- PbZn4Se2Te3 (R3m): r2SCAN calculated electronic band gap 0.6 eV
- HgMg3SeTe3 (Amm2): PBEsol average electron effective mass 0.11 m0